Simulation summary

| Compound | Symmetry | Functional | Result |
|---|---|---|---|
| hexagonal NaSb3F10 | P63 | r2SCAN, at 0 K, by one route | spontaneous polarisation 50.7 μC/cm² |
| CaSiN2 | I-42d | r2SCAN, averaged at 300 K | average hole effective mass 1.68 m₀ |
| rhombohedral CsSbB6O12 | R-3 | r2SCAN+rVV10 | net spin moment 0.00 Bohr magnetons per atom |
| Li8ZrO6 | R-3 | HSE06 | net spin moment 0.00 Bohr magnetons per atom |